Simulation summary

- hexagonal GaN, (B_Ga + As_N) complex, charge +2, C1 symmetry, local vibrational mode: the 4th highest of 8, mostly of atoms other than the defect's B, in a phonon gap: DFT-r2SCAN (remark: its lab check passed, but had no case like this) ¹¹B→¹⁰B isotope shift of the harmonic frequency for the defect's B atom 0.5 1/cm
- alpha-Al2O3, Pt_Al center, charge-state-specific ground-state geometry: DFT-HSE06 (remark: not checked against measurements) (+/0) CTL above the VBM 4.11 eV, pressure coefficient of the (+1/0) charge transition level with respect to the valence band edge 15 meV/GPa, pressure coefficient of E_C − ε(+1/0) 36 meV/GPa
- slab of orthorhombic Hf0.5Zr0.5O2 between the (001) faces of two tungsten electrodes, with a further 6.0 O atoms per square nanometre, Zr atom (bonded to 6 O at 2.07 to 2.19 Å and 1 F at 2.10 Å; bonded to the added F; 2.9 Å into the orthorhombic Hf0.5Zr0.5O2 from the electrode's outer plane that the polarization points towards) at interstitial F (2.5 Å into the orthorhombic Hf0.5Zr0.5O2 from the electrode's outer plane that the polarization points towards) in a stack: PBEsol ΔSCF on r2SCAN geometries (remark: atoms' shifts narrowly missed their lab check; one small model of the interface; the stack has a lower, rebuilt form; includes a wider rearrangement of the stack; without the defect, a final state screened by an electron from the metal, up to 1 eV under the poorly screened one; a final state screened by an electron from the metal, up to 1 eV under the poorly screened one) Zr 3d chemical shift relative to the same atom in the absence of the defect -0.01 eV, Zr 3d binding-energy shift excluding final-state screening, vs. the same atom with no defect -0.19 eV, screening part of the defect-induced Zr 3d core-level shift (same atom, with vs. without the defect) 0.18 eV
- baddeleyite (ZrO2), Pd_Zr center, overall spin moment 1 μB when the defect charge is -1, 0 μB when it is -2, metastable arrangement when it is -1: HISS (remark: such values missed their lab check) classical (Franck-Condon) emission energy for radiative electron capture at charge -1 2.31 eV, vertical optical transition energy for electron ionization at q = -2 4.81 eV
- H adsorbed on clean Co(0001), coverage 1.6 nm⁻², reaction H(g) → H(surface), 0.63 nm² surface cell: rev-vdW-DF2//r2SCAN+rVV10 (remark: r2SCAN+rVV10 missed its lab check) average reaction energy from zero to this coverage -2.96 eV
- a single Pd adatom at a close-packed step of Rh(100): r2SCAN+rVV10 (remark: this method missed its lab check on metal adatoms; the program warned about an electronic state; the slab's magnetism may be an artefact) atomic adsorption energy at the ascending step edge, relative to the free atom (negative if bound) -4.615 eV
- interstitial H atom near the interface of a HfO2 layer on Ge(001), 0.2 Å into the Ge from interface 1, the upper (001) face of Ge against HfO2, bonded to 1 O at charge +1, bonded to 1 O at charge -1, Fermi level at the VBM of Ge, against H2 molecules: DFT-HSE06 (remark: one site in one model; includes a wider rearrangement of the stack; not checked against measurements) defect formation energy E_f for q = +1 -1.97 eV
- protonolysis reaction GaClF2(g) + HCl(g) → GaCl2F(g) + HF(g): transition-state theory with Eckart tunneling on PBE0-D3(BJ)//ωB97X-D3(BJ) (remark: the same calculation in ωB97M-V missed its lab check on rates; overstated, as the saddle lies below the reactants) base-10 logarithm of the limiting high-pressure rate constant k_∞ in cm³ molecule⁻¹ s⁻¹ at 100 °C -9.4, base-10 logarithm of the limiting high-pressure rate constant k_∞ in cm³ molecule⁻¹ s⁻¹ at 200 °C -9.6, base-10 logarithm of the limiting high-pressure rate constant k_∞ in cm³ molecule⁻¹ s⁻¹ at 300 °C -10.0, base-10 logarithm of the limiting high-pressure rate constant k_∞ in cm³ molecule⁻¹ s⁻¹ at 400 °C -10.4
- one H atom captured in an O vacancy in a-InSnZnO_x (In:Sn:Zn = 4:1:1), site-averaged, E_F at the CBM, relative to ½O2 and ½H2: DFT-HSE06 (remark: a learned potential made the glass; not checked against measurements) E^f (q = +1) 2.48 eV
- MoO2F2 on O/Mo(110) at an O precoverage of 10.7 atoms/nm², surface cell area 1.12 nm²: rev-vdW-DF2 (remark: this method missed its lab check on clean surfaces; the layer rearranges into a higher form than its reference, and a lower one may exist; the layer has a lower arrangement that the search missed) E_ads (negative if bound) -2.51 eV
- p(2×2)-reconstructed Si(100) (initially bare, buckled dimers) after an uptake of 13.5 F atoms nm⁻², one impact of a neutral 15 eV Ar atom, incident along the surface normal, on a trajectory passing 0.72 Å from the F atom 1.0 Å above the top and 1.81 Å from the Si atom 0.2 Å below the top, substrate at 0 K: r2SCAN molecular dynamics (remark: not checked against measurements; one trajectory, not a mean) kinetic energy of the reflected argon atom 0.95 eV, ratio of outgoing to incoming kinetic energy for scattered argon 6.3 %, θ_out of reflected Ar w.r.t. the surface normal 51 deg, angle between the incident and final velocities of the scattered Ar 129 deg
- amorphous In-Ga-Zn-O (In:Ga:Zn = 2:3:1), Ga atom (bonded to 4 O; 3.45 Å from the defect) at an O vacancy holding one H (charge +1; as H on metal; the missing O was bonded to 1 In, 1 Ga and 1 Zn; nearest metals In at 1.7 Å, Zn at 2.1 Å, Ga at 2.4 Å, In at 3.2 Å and In at 3.4 Å): LAK on r2SCAN geometries (remark: such values missed their lab check; a learned potential made the glass; includes a lasting rearrangement of the glass) ⁷¹Ga quadrupole coupling constant (C_Q) -14.1 MHz
- a-InZnO (In:Zn = 2:1), O atom (neighbours Zn at 2.04 Å (which has 4 O), In at 2.17 Å (5 O), In at 2.18 Å (5 O), In at 2.50 Å (5 O); 2.21 Å from the defect) at an O vacancy (charge +2; the missing O was bonded to 3 In and 1 Zn; nearest metals Zn at 2.1 Å, In at 2.4 Å, In at 2.5 Å, In at 3.0 Å and Zn at 3.7 Å): r2SCAN ΔSCF (remark: not checked against measurements; a learned potential made the glass; includes a lasting rearrangement of the glass; without the cell's charged background, about 0.2 eV higher per unit of positive charge) E_B(O 1s) − ⟨E_B(O 1s, defect-free film)⟩ 0.14 eV
- Ir(MeCp)(chd) adsorbed on Ir(211) precovered with 7.7 O per nm², 1.82 nm² cell, chd: 1,3-cyclohexadiene: optB88-vdW//rev-vdW-DF2 (remark: the same calculation in rev-vdW-DF2 missed its lab check on clean surfaces; an adsorbate's ring lies on the surface, and has nearly left its metal; an adsorbed state may be short-lived; it binds differently on the clean surface) ΔΔE_ads vs. clean surface (positive = weaker binding) 2.42 eV
- reaction SiH4* + I* → SiH3* + HI* on Si-terminated Mo3Si(110) precovered with 5.9 I per nm², surface cell area 1.35 nm²: optB88-vdW//rev-vdW-DF2 (remark: not checked against measurements; an adsorbed state may be short-lived) ΔE_r (each adsorbed species calculated separately) 0.57 eV
- interstitially incorporated H in amorphous In–Ga–Sn–Zn–O (atomic ratio In:Ga:Sn:Zn = 2:1:1:2), charge state -1, H bonded to Ga (1.54 Å), closest O 2.40 Å away from H: DFT-r2SCAN (remark: a learned potential made the glass; this method's wavenumbers just missed their lab check) frequency of the highest harmonic H mode 2036 1/cm, net Bader charge of H -0.41 e
- bilayer of a-HfO2 on top of a-In3GaZn2O8, interstitial O (charge 0; 2.8 Å into the amorphous HfO2 from the interface; nearest its centre are O at 0.0 Å, Hf at 2.1 Å and Hf at 2.2 Å) in a stack: PBEsol on HSE06 geometries (remark: atoms' shifts narrowly missed their lab check; one small model of the interface; includes a wider rearrangement of the stack; atoms move off their sites) initial-state shift in the 1s binding energy of one oxygen atom caused by the defect centered 2.8 Å away -0.04 eV, initial-state shift in the 1s binding energy of one oxygen atom caused by the defect centered 2.9 Å away -0.01 eV, initial-state shift in the 4f binding energy of one hafnium atom caused by the defect centered 2.9 Å away -0.11 eV, initial-state shift in the 1s binding energy of one oxygen atom caused by the defect centered 3.0 Å away 0.00 eV, initial-state shift in the 1s binding energy of one oxygen atom caused by the defect centered 3.3 Å away -0.02 eV, mean initial-state O 1s core-level shift (CLS) in binding energy due to the defect for 2 atoms at 3.4 Å from its centre 0.03 eV
- amorphous HfO2 with 6.7 OH per nm², then modified (added HCl: 0.8 per nm²), recoil ejection of HfCl from the surface, simulated at 0 K in a 1.19 nm² cell, one trajectory: HfCl (6 Hf-O bonds to the surface, Hf 3.26 Å below the highest atom) kicked as a whole along the outward normal with 20.41 eV, the departing fragment being the kicked atoms plus any ligands held on them, less any that have broken away: r2SCAN molecular dynamics (remark: may be off, as the trajectory didn't conserve energy well; a learned potential made the glass) decelerating force on the departing fragment at 125.8 fs 3.05 eV/Å, decelerating force on the departing fragment at 154.3 fs -2.16 eV/Å, decelerating force on the departing fragment at 182.8 fs 1.55 eV/Å, decelerating force on the departing fragment at 212.8 fs 2.91 eV/Å, decelerating force on the departing fragment at 245.8 fs 4.67 eV/Å, decelerating force on the departing fragment at 283.3 fs 4.84 eV/Å
- HfSiO4 (I41/amd), Sr on Hf's site: DD-RSH-CAM (remark: a charge may not be stable) ZPL energy for electron capture by the -1 charge state 6.88 eV, reorganization energy for electron capture by the q = -1 defect 1.53 eV, mean energy of the phonons coupled to electron capture by a center of charge -1 80 meV, lower limit on the Huang–Rhys factor for electron capture by a center of charge -1 19.0, classical energy barrier to non-radiative electron capture by the defect in charge state -1 4.67 eV, PL peak position for radiative electron capture by the -1 charge state 5.35 eV
- amorphous In-Ga-Zn-O (In:Ga:Zn = 3:2:1), O atom (neighbours Ga at 1.87 Å (which has 5 O), In at 2.11 Å (6 O), In at 2.12 Å (6 O)), pristine, quenched model 7, 1 eV broadening, energies calibrated against the measured ZnO peak: LAK with a full core hole on r2SCAN geometries (remark: not checked against measurements; a learned potential made the glass) O K-edge absorption cross section at the 1st of 2 peaks 1.19 Mb, σ_abs at O K-edge peak 2 of 2 0.97 Mb
- I-doped wurtzite CdSe (P6₃mc) with I on 2.78% of the Se sites (4.9×10²⁰ cm⁻³), without spin-orbit coupling, r2SCAN+rVV10 cell size and shape kept as before doping, periodically spaced neutral dopants: LAK on r2SCAN geometries (remark: the same calculation in HSE06 missed its lab check) height of the Fermi level above the valence band top 2.488 eV, shift of the absorption edge to higher energy 1.162 eV, electron optical effective mass 0.339 mₑ, unscreened free-carrier plasma energy 1.41 eV
- 4H-SiC (P63mc), B on C's site next to S on C's site, 4H polytype, charge 0, spin 1/2, on the hexagonal site of C and the quasi-cubic site of C, about C1 symmetry, nucleus: Si with 4 C at 1.88 to 1.90 Å, 2.73 Å from the atom with the most spin: DD-PBE0 on HSE06 geometries (remark: probably depends on the cell's size) N↑ − N↓ in the atom's Voronoi cell 0.057 electrons
- w-AlN, N_i center, spin state with total moment 0 μB for defect charge +3 and 1 μB for defect charge +2: DFT-HSE06 (remark: such energies were too low in their lab check) classical (Franck-Condon) emission energy for radiative electron capture at charge +3 3.73 eV, E_opt (vertical), hole photoionization to the valence band from charge +3 1.86 eV
- anatase TiO2 (No. 141), Cr_Ti center, spin state with total moment 1 μB for defect charge +3 and 2 μB for defect charge +2: HSE06 + one-dimensional multiphonon theory (remark: the same atoms are lower as another defect; the spin is unsure; the carrier changes its orbital on the way; the host also self-traps holes; such values missed their lab check badly, and real capture can be far faster) hole capture cross section by direct multiphonon emission at room temperature for the defect in charge state +2 6.9e-18 cm², hole capture cross section by direct multiphonon emission at 150 K for the defect in charge state +2 1.7e-18 cm², hole capture cross section by direct multiphonon emission at 450 K for the defect in charge state +2 1.3e-17 cm², C_p (300 K, direct multiphonon capture, defect charge q = +2 before capture) 6.6e-11 cm³/s, apparent activation energy E_σ for hole capture at charge +2, from the cross-section near 300 K 0.05 eV